ordered AlSb0.75As0.25 in Pmn21, No. 31
functional: r²SCAN+rVV10
theoretical least direct gap: 1.42 eV